a-InGaZnO (In:Ga:Zn = 3:1:2), In atom (bonded to 5 O at 2.05 to 2.34 Å), quenched, defect-free, sample ID 7; r2SCAN with semicore states (remark: such values missed their lab check, which had only other elements; a learned potential made the glass; the sign means little, as η is near 1); nuclear quadrupole interaction constant C_Q(¹¹⁵In): -165 MHz
reaction Rh(acac)(CO)2* + O* → Rh(acac)(CO)* + CO2* on Rh(111), acac: acetylacetonate; rev-vdW-DF2 (remark: this method puts whole depositions too far uphill); ΔE of reaction with adsorbates at infinite separation: 0.83 eV
hydroxylated m-ZrO2(-111), bridging OH coverage 4.5 nm⁻², reaction O-H* + HfCl4 → O-HfCl3* + HCl at a full inhibitor layer of (dimethylamino)trimethylsilane (bound by SiMe3(NMe2) + H* → SiC3H9* + C2H7N; 3.0 per nm²), less one molecule per cell,, supercell area 1.33 nm², p_gas = 10 Pa; transition-state theory on r2SCAN+rVV10 (remark: not checked against measurements; with estimated vibrations); log10 of the site-normalised net rate (s⁻¹) at 150 °C, parallel reactions not considered: 4.1; log10 of the site-normalised net rate (s⁻¹) at 250 °C, parallel reactions not considered: 4.1; log10 of the site-normalised net rate (s⁻¹) at 350 °C, parallel reactions not considered: 4.1
gaseous RhCp(CO)(py), py: pyridine; PBE0-D3(BJ); electric dipole moment: 5.04 D; E(HOMO): -4.77 eV; calculated ε_LUMO − ε_HOMO: 3.17 eV; zero-point correction: 481.9 kJ mol⁻¹; entropy at 298 K and standard pressure: 476 J/(mol K); harmonic vibrational frequency of the most intense IR band: 2041 1/cm
corundum (Al2O3), interstitial Au atom, total magnetic moment 0 μB for q = +1 and 1 μB for q = 0, metastable configuration at q = 0; DFT-r2SCAN (remark: one charge is never the lowest (negative U); it has rearranged away from the named sites; this method missed its lab check); (0/+) thermodynamic transition level above the valence band edge: 6.30 eV; (0/+) thermodynamic transition level below the conduction band edge: 0.85 eV
bare tungsten(110), reaction [C6H5N]H* + Ta(NtBu)(NMe2)3 → [C6H5N]Ta(NtBu)(NMe2)2* + HNMe2 (Ta(NtBu)(NMe2)3 = (tert-butylimido)tris(dimethylamido)tantalum) at a full inhibitor layer of aniline (bound by aniline → C6H6N* + ½ H2; 2.0 per nm²), surface cell area 1.48 nm²; rev-vdW-DF2//r2SCAN+rVV10 (remark: not checked against measurements); TS energy relative to separated reactants: 0.01 eV; activation barrier from the adsorbed state: 0.97 eV; reaction energy from the separated reactants to the adsorbed products: -1.20 eV; reaction energy from the separated reactants to the separated products: -0.82 eV
zinc-blende InAs (space group F-43m), interstitial Si, charge +2, no free-carrier scattering, 1e20 defects/cm³; PBEsol (partly with r2SCAN force constants) + T-matrix and Boltzmann transport (remark: the same calculation in r2SCAN missed its lab check on dopants that give free carriers; the defect's scattering is probably a little low; the host's gap nearly or wholly closes in this functional); average phonon-defect scattering rate at 0.5 THz: 0.037 ns⁻¹; average phonon-defect scattering rate at 1 THz: 4.1 ns⁻¹; average phonon-defect scattering rate at 1.5 THz: 65 ns⁻¹; average phonon-defect scattering rate at 2 THz: 78 ns⁻¹
polar orthorhombic (Pca21) ZrO2 with Gd on 6.25% of the cation sites, Ge on 3.12% of the cation sites and compensating vacancies on 1.56% of the O sites, stress-free, one quasi-random Zr29Gd2GeO63 cell; r2SCAN+rVV10; theoretical density: 6.117 g/cm3; effective frequency of the polar phonons: 282 1/cm
an α-In2Se3-type monolayer of Ga2Se3, uniform polarization reversal at fixed lattice; DFT-PBEsol (remark: not checked against measurements); switching barrier: 81.69 meV per 5-atom cell
AlAs, Al-site La; DFT-HSE06 (remark: less sure for a partly filled d or f shell); (0/+) thermodynamic transition level above the valence band edge: 0.39 eV; (0/+) thermodynamic transition level below the conduction band edge: 1.70 eV
gas-phase dissociative ionization e⁻ + AlH2(OtBu) → AlH2 + OtBu⁺ (rearranged) + 2 e⁻; B2GP-PLYP-D3(BJ)//ωB97X-D3(BJ) (remark: not checked against measurements); minimum energy thermochemically required for the reaction at 0 K: 10.87 eV
protonolysis reaction RhCl(CO)2 + (CH3)2NNH2 → Rh(CH3N(CH3)NH)(CO)2 + HCl in the gas phase; ωB97M-V//ωB97X-D3(BJ) (remark: this method missed its lab check on transition metals' reaction enthalpies); ΔH of reaction at 298 K: -12.0 kJ mol⁻¹; ΔGr at 1 bar and 100 °C: 4.2 kJ mol⁻¹; ΔGr at 1 bar and 200 °C: 8.8 kJ mol⁻¹; ΔGr at 1 bar and 300 °C: 13.3 kJ mol⁻¹; ΔGr at 1 bar and 400 °C: 17.7 kJ mol⁻¹
step in which adsorbed CCCCHO and adsorbed O react to give adsorbed CCCCO and adsorbed OH on Ru(10-11); harmonic transition-state theory on optB88-vdW//rev-vdW-DF2 (remark: the same calculation in rev-vdW-DF2 missed its lab check on barriers); log10 of the forward rate constant in site⁻¹ s⁻¹ at 200 °C and unit coverages: -6.4; log10 of the forward rate constant in site⁻¹ s⁻¹ at 300 °C and unit coverages: -2.8; log10 of the forward rate constant in site⁻¹ s⁻¹ at 400 °C and unit coverages: -0.3; log10 of the backward rate constant in site⁻¹ s⁻¹ at 300 °C and unit coverages: 2.8
O-site vacancy in amorphous quaternary In–Ga–Zn–O, In:Ga:Zn = 5:1:3, EF at the CBM, referenced to ½O2; DFT-HSE06 (remark: a learned potential made the glass; not checked against measurements; some of its traps are shallow in r2SCAN, and may ionise in a larger cell); std. dev. of formation energy over sites, q = 0: 0.37 eV
Cd-doped monoclinic HfO2 (P21/c) with Cd on 9.38% of cation sites and charge-compensating vacancies on 4.69% of O sites, no applied stress, one SQS realization with cell contents Hf29Cd3O61; DFT-PBEsol (remark: not checked against measurements); min(apc, bpc, cpc): 5.121 Å; length of the middle pseudocubic axis: 5.170 Å; largest of the three pseudocubic cell lengths: 5.294 Å
1L MoS2, adsorbed oxygen at an areal density of 11.5 atoms/nm², 1.40 nm² supercell; r2SCAN+rVV10 (remark: a rebuilt layer, which a real surface needn't reach); shift of the vacuum level from the unmodified surface, relative to the potential deep in the slab: 1.30 eV
SiH2(NEt2)2 adsorbed on amorphous InGaZnO4 with 6.9 OH per nm², molecular adsorption, coverage 0.43 nm⁻²; ωB97M-V//r2SCAN+rVV10 (remark: not checked against measurements; one small patch, and a learned potential made the glass; the surface is metastable, as it has a lower form; at best metastable, as a reacted form is lower in r2SCAN+rVV10; a bond of the surface opens); Ead (negative values indicate attraction to the surface): -1.74 eV
gaseous MoBr5, name: molybdenum pentabromide; PBE0-D3(BJ)//ωB97X-D3(BJ) (remark: not checked against measurements; a ground state's spin is unsure); IE_ad: 8.75 eV
one tantalum atom on an unsupported, defect-free monolayer of 1T-HfS2; r2SCAN+rVV10 (remark: not checked against measurements; may not be converged); penetration barrier through the sheet from the landing site: 2.78 eV
step in which adsorbed CH3OH and adsorbed F react to give adsorbed CH3O and adsorbed HF on Mo(321); harmonic transition-state theory on optB88-vdW//rev-vdW-DF2 (remark: the same calculation in rev-vdW-DF2 missed its lab check on barriers); log10 of the forward rate constant in site⁻¹ s⁻¹ at 200 °C and unit coverages: 5.8; log10 of the forward rate constant in site⁻¹ s⁻¹ at 300 °C and unit coverages: 7.0; log10 of the forward rate constant in site⁻¹ s⁻¹ at 400 °C and unit coverages: 7.9; log10 of the backward rate constant in site⁻¹ s⁻¹ at 300 °C and unit coverages: 9.5
Co substituting for Si at the coincidence interface of Si-terminated CoSi2(111) with N-terminated WC-type TaN(0001), one antisite atom per 0.86 nm², matched at 7:12 surface cells, rotated by 10.9°, TaN strained by -2.2% and -2.2%; DFT-r2SCAN (remark: this method missed its lab check; an idealized interface, with no sites tried inside the TaN; a lower structure may exist; the clean interface may be only metastable; the conductor would break within itself first; the fracture surfaces are metastable); Rice–Wang cohesion change ΔW_sep per antisite atom on the CoSi2 fracture surface (negative means embrittling, positive means strengthening): -0.49 eV; ΔW_sep/A, antisite atom on the CoSi2 fracture surface: -0.09 J/m²
gas-phase fragmentation of the AsO2Br⁻ anion to AsOBr⁻ and atomic oxygen; ωB97M-V//ωB97X-D3(BJ) (remark: not checked against measurements); fragmentation energy at 0 K: 3.98 eV
a-SiO2 (4.1 OH/nm²), reaction O-[C5H13O2Si]* + Mo(NtBu)2(NMe2)2 → O-Mo(NtBu)2(NMe2)* + [C5H13O2Si]NMe2 (Mo(NtBu)2(NMe2)2 = bis(tert-butylimido)bis(dimethylamido)molybdenum) at a full inhibitor layer of trimethoxy(propyl)silane (bound by Si(nPr)(OMe)3 + H* → SiC5H13O2* + CH4O; 2.8 per nm²), less one molecule per cell,, surface cell area 1.45 nm²; r2SCAN+rVV10 (remark: not checked against measurements; one patch of a glass that a learned potential made; the separated products may be too high; the slab has a lower form); reaction energy from the separated reactants to the separated products: 0.66 eV
zinc-blende BP (space group F-43m), As on P's site, neutral; r2SCAN + T-matrix and Boltzmann transport (remark: this method missed its lab check); number density of defects degrading the 300 K lattice thermal conductivity by 10%: 3e+18 cm^-3; number density of defects degrading the 300 K lattice thermal conductivity by 50%: 6.3e+19 cm^-3